Sb2SiS5 (space group P-1)
functional: r²SCAN+rVV10
atomic volume: 28.5 Å³ per atom

Ge2Te (space group P3m1)
functional: r²SCAN+rVV10
atomic volume: 25.6 Å³ per atom